Calculations on a near-interface dangling-bond defect on a Si atom bonded to three O atoms, in SiO₂ on (001) silicon (model 3) (d_int = 3.6 Å (in a-SiO₂, from interface #2)) with HSE06 (remark: one site in one model) yield a net spin moment (charge state 0) of 1 μB, a length of the Si atom's shortest bond, to O (charge state 0) of 1.621 Å, an intrinsic atomic orbital (IAO) charge of the Si atom (charge state 0) of 1.40 e and a largest Hirshfeld spin of one atom, on Si (charge state 0) of 0.70 μB.

Calculations on Hf(NO3)4 adsorbed on clean (001) surface of C54-type TiSi₂ (lateral cell area: 1.57 nm²) with RPBE//r²SCAN+rVV10 (remark: not checked against measurements; a lower, reacted state exists; a structure isn't fully relaxed; includes a rearrangement of the surface; its electronic state is in doubt; the slab has a lower form) yield a molecular adsorption energy (negative if bound) of -1.36 eV.

With scalar-relativistic r²SCAN, we obtain for the isolated neutral Si–Rb diatomic system (lowest state found, E_int/Vnn, with Vnn the nuclear repulsion energy) (remark: not checked against measurements) a screening function (1.1 Å apart) of 0.0114, a screening function (1.2 Å apart) of 0.00847, a screening function (1.3 Å apart) of 0.00624, a screening function (1.4 Å apart) of 0.00457, a screening function (1.5 Å apart) of 0.00335 and a screening function (1.6 Å apart) of 0.00246.

Calculations on a surface Al atom (bonded to 5 O, and to O of the adsorbate; 1.9 Å below the adsorbate-free surface's top heavy atom) beside intact adsorbed tBuOH on amorphous Al₂O₃ surface at a coverage of 7.2 OH per nm² (0.90 nm⁻² coverage) with r²SCAN on r²SCAN+rVV10 geometries (remark: one small patch, and a learned potential made the glass; the surface is metastable, as it has a lower form) yield a Bader charge of Al (ground state) of 2.53 e and a Bader charge of Al (with the core hole, counting its charge) of 2.97 e.

Calculations on gaseous HfCl(NMe2)2 (name: chlorobis(dimethylamido)hafnium) with ωB97M-V//ωB97X-D3(BJ) (remark: not checked against measurements) yield a vertical ionization energy of 6.15 eV, an adiabatic ionization energy of 5.97 eV, a vertical electron affinity of 0.33 eV, an adiabatic electron affinity of 0.46 eV and an anion vertical detachment energy of 0.61 eV.

Calculations on the reaction HCl(g) → Cl(surface) + 1/2 H2(g) on Cl-covered W(110) at a coverage of 1.2 Cl atoms/nm², starting from the clean surface (lateral cell area of 0.85 nm²) with r²SCAN+rVV10 (remark: this method missed its lab check) yield a mean reaction energy (from zero up to this coverage) of -2.13 eV.

With r2SCAN, we obtain for titanium diarsenide (TiAs₂) (space group Pnnm) (unit cell chosen so that c < a < b) a lattice constant a of 8.935 Å, a lattice constant b of 13.229 Å and a lattice constant c of 3.490 Å.

With HISS, we obtain for zirconium-site rhodium in monoclinic zirconia (space group P2₁/c) (total magnetization (μB): 1 for q = -4, 0 for q = -5, metastable minimum for q = -4) (remark: one charge is never the lowest (negative U); it has rearranged away from the named sites; a lower electronic state was found; such values missed their lab check) a vertical photoionization energy (electron release from charge -5) of 1.92 eV.

With HSE06, we obtain for tungsten in an interstitial position in indium antimonide-I (remark: this charge state isn't settled) a distance from the W atom to its nearest neighbour, Sb (charge +2) of 2.79 Å and a distance from the W atom to its nearest neighbour, In (charge +1) of 2.72 Å.

With a collision-limit estimate on ωB97M(2)//PBE0-D3(BJ) with Lindemann falloff, we obtain for the gas-phase reaction CH3CHO → CH3 + HCO (remark: not checked against measurements) a log10 of an upper bound on the rate constant in s⁻¹ (300 °C, in 100 Pa of N2) of -16.1.

With PBEsol ΔSCF on r²SCAN+rVV10 geometries, we obtain for an N atom (bonded to H and 2 C, and to Si of the surface) of intact adsorbed HNMe2 on clean NiSi(010) (Pnma setting, b the shortest axis) (0.89 nm⁻² coverage) (remark: its lab check passed, but had no case like this; the thin slab distorts; the surface is metastable, as it has a lower form) a core-level N 1s binding energy (from the Fermi level, calibrated to one measured line) of 401.05 eV.

Calculations on an O atom (bonded to 1 In, 1 Ga and 1 Zn; 2.76 Å from the defect) at interstitial H (charge -1; as a hydroxyl; nearest metals In at 2.4 Å, Zn at 2.5 Å, In at 2.6 Å, Zn at 2.6 Å and Ga at 3.5 Å) in amorphous In-Ga-Zn oxide (In:Ga:Zn = 1:1:4) with LAK on r²SCAN geometries (remark: such values missed their lab check; a learned potential made the glass; it may ionize in a larger cell; metals trap two of the electrons, and in HSE06 such forms are almost never as stable as charge +1) yield a quadrupole coupling C_Q of ¹⁷O of 5.23 MHz.

Calculations on a complex of substitutional zinc and substitutional nitrogen in diamond cubic silicon (space group Fd3̄m) (charge state -1, C_3v symmetry) with PBEsol at r²SCAN's lattice yield a mean distance from N to 3 Si neighbours (for the defect's N, 64-site cell, one k-point) of 1.874 Å.

With LAK on r²SCAN geometries, we obtain for a Ga atom (bonded to 4 O; to 5 O without the defect; 3.88 Å from the defect) at interstitial H (charge -1; as H on metal; nearest metals Zn at 1.6 Å, In at 2.1 Å, Ga at 2.3 Å, Ga at 2.9 Å and Ga at 3.0 Å) in melt-quenched amorphous InGaZnO₄ (quench rate 270 K/ps) (remark: such values missed their lab check; a learned potential made the glass; usually not the lowest form at this charge) a quadrupole coupling C_Q of ⁷¹Ga of 19.0 MHz.

Calculations on a lone Rh adatom on an Cr-doped Rh(111) surface (1/4 of top-layer sites substituted) with transition-state theory on PBEsol (remark: not checked against measurements; the added element's arrangement is assumed) yield a rate per path of hopping in the easiest direction (25 °C) of 0.041 s⁻¹, a rate per path of hopping in the easiest direction (100 °C) of 23 s⁻¹, a rate per path of hopping in the easiest direction (250 °C) of 32000 s⁻¹ and a rate per path of hopping in the easiest direction (400 °C) of 1.8e+06 s⁻¹.

With LAK ΔSCF on r²SCAN geometries, we obtain for an In atom (with a share of the trapped electrons; neighbours O at 2.10, 2.17, 2.24 and 2.29 Å; nearest metal In at 2.92 Å; 1.67 Å from the defect) at an O vacancy holding one H (charge -1; as H on metal; the missing O was bonded to 3 In and 1 Ga; nearest metals In at 1.6 Å, In at 1.7 Å, In at 2.5 Å, In at 3.3 Å and In at 3.4 Å) in amorphous oxide with a metal composition of In:Ga:Zn = 4:1:1 (remark: not checked against measurements; a learned potential made the glass; it may ionize in a larger cell; metals trap two of the electrons, and in HSE06 such forms are almost never as stable as charge +1; without the cell's charged background, about 0.2 eV higher per unit of positive charge) a core-level In 3d binding-energy shift (relative to its element's mean in the defect-free film) of -0.61 eV.

Calculations on the gas-phase dissociative electron attachment e⁻ + ZnH(NEtMe) → ZnH + NEtMe⁻ with PBE0-D3(BJ)//ωB97X-D3(BJ) (remark: not checked against measurements) yield a thermochemical threshold energy at 0 K of 2.34 eV.

With RPA@PBEsol//r²SCAN+rVV10, we obtain for H₂S on beta-Si₃N₄ (101̄0) having 4.5 NH₂/nm² plus 4.5 NH/nm² (not dissociated, surface concentration 0.76E14 cm-2) (remark: not checked against measurements) an adsorption energy (negative if bound) of -0.27 eV.

Calculations on full-Heusler Ni₂HfSn (space group Fm3̄m) (geometry optimized at the r²SCAN level) with r²SCAN + Boltzmann transport with a constant mean free path (remark: not checked against measurements) yield a transverse orbital magnetoresistance Δρ/ρ (averaged over three axes, with field times mean free path at 100 T nm) of 0.62 %, a transverse orbital magnetoresistance Δρ/ρ (averaged over three axes, with field times mean free path at 1000 T nm) of 38 %, a longitudinal orbital magnetoresistance Δρ/ρ (averaged over three axes, with field times mean free path at 100 T nm) of 0.15 % and a longitudinal orbital magnetoresistance Δρ/ρ (averaged over three axes, with field times mean free path at 1000 T nm) of 2.8 %.

With r²SCAN-D4//ωB97X-D3(BJ), we obtain for the gas-phase dissociation Co(NH2) → Co + NH2 (remark: not checked against measurements) a bond dissociation energy at 0 K of 2.78 eV.

With ωB97M-V//r²SCAN+rVV10, we obtain for Si2H6 adsorbed on amorphous SiO2 with 4.1 OH per nm² (coverage 0.69 per nm², intact) (remark: the same calculation in r2SCAN+rVV10 missed its lab check; one small patch, and a learned potential made the glass; the surface is metastable, as it has a lower form) an adsorption energy (negative if bound) of -0.56 eV.

Calculations on an isolated pair of neutral Mo and Lu atoms (lowest electronic state found, classical scattering by the repulsive part of the potential, by centre-of-mass energy) with scalar-relativistic MP2 (remark: not checked against measurements; less sure, as one determinant describes the pair poorly; far from CCSD(T), as second order isn't enough) yield a momentum-transfer cross section (at 100 eV) of 4.60 Å², a momentum-transfer cross section (at 300 eV) of 3.11 Å², a momentum-transfer cross section (at 1000 eV) of 1.85 Å² and a momentum-transfer cross section (at 3000 eV) of 1.04 Å².

With r²SCAN-D4//ωB97X-D3(BJ), we obtain for the reaction W(CO)₃(PH₃)(g) → W(CO)₃(g) + PH₃(g) (remark: not checked against measurements) a bond dissociation energy at 0 K of 1.60 eV.

Calculations on a surface Hf atom (bonded to 6 O, and to O of the adsorbate; 1.6 Å below the adsorbate-free surface's top heavy atom) beside the adsorbed product of the step O-Hf(NEtMe)3* + H2O → O-Hf(NEtMe)2(OH)* + HNEtMe (earlier: Hf(NEtMe)4 binds at O-H and loses NEtMe as HNEtMe) on hydroxylated monoclinic HfO₂ (1̄11) facet with 2.3 terminal OH and 2.3 μ-OH groups per nm² (0.76 nm⁻² coverage) with PBEsol ΔSCF on r²SCAN+rVV10 geometries (remark: its lab check passed, but had no case like this; the product may have lower forms; less sure for a transition metal in a compound) yield a core-level Hf 4f7/2 binding-energy shift (relative to the substrate's own line) of 0.13 eV.